[HSE] MgRhCuSn (F-43m, no. 216), In_Sn, In doping level: 12.5%: density of states within about 0.4 eV of the Fermi level = 0.335 states/eV per atom